Simulation summary

La₈SiGe₇ in No. 8; vdW-DF-C09 (remark: doubtful: it includes the strain energy of another functional's geometry); energy of mixing from LaGe and LaSi in the Cmcm structure: 2.551 meV/atom